Cu2CdSi3Se8 in C2 / DFT-HSE06 / calculated direct band gap 1.84 eV / calculated Eg^SOC 1.78 eV
aluminum vanadium oxide Al3VO6 in P2/c, no. 13 / r2SCAN+U / calculated direct band gap 1.01 eV